Q: What does PBEsol+DMFT at 600 K with a fixed double counting, paramagnetic give for Fe5 K2 Se5 [No. 87]?
A: The paramagnet's gap by DMFT is 0.0 eV, the largest instantaneous local moment along one axis by DMFT is 2.95 μB and the paramagnet's largest lasting local moment along one axis by DMFT is 2.80 μB.

Q: What does r2SCAN+DMFT at 600 K with a fixed double counting, paramagnetic give for Ga5 Mn2 [No. 127]?
A: The paramagnet's gap by DMFT is 0.0 eV, the largest instantaneous local moment along one axis by DMFT is 2.78 μB and the paramagnet's largest lasting local moment along one axis by DMFT is 2.20 μB.

Task: estimate the r2SCAN+DMFT at 600 K with a fixed double counting, paramagnetic result for L12 Fe3Pt.
Answer: paramagnet's gap by DMFT 0.0 eV and paramagnet's largest lasting local moment along one axis by DMFT 1.90 μB

Q: What does PBEsol+DMFT at 600 K with a fixed double counting, paramagnetic give for Cu1 Tc4 Ti5 [No. 123]?
A: The paramagnet's gap by DMFT is 0.0 eV, the mass enhancement by DMFT is 1.12, the electronic heat capacity coefficient γ by DMFT, per formula unit is 21.4 mJ/(mol K²), the largest instantaneous local moment along one axis by DMFT is 1.67 μB and the paramagnet's largest lasting local moment along one axis by DMFT is 0.11 μB.